Computed values

the study of a defect (r2SCAN, against HSE06's band edges) gives hydrogen in an interstitial position in AlSiCN (#156) a formation energy of the defect with the Fermi level at mid-gap, under growth conditions that favour it of 2.24 eV.

r²SCAN predicts that Mn4GeAs (P4mm) has a bulk modulus of 68 GPa.

r²SCAN gives ordered Mg₀.₅Cd₁.₅Sb₄SiBr₈ (#156) an ε_elec from r2SCAN of 5.40.

GGA-PBEsol predicts that Au₂Ti₇N₆ (#164) has a G-modulus of 117 GPa and an E-modulus of 303 GPa.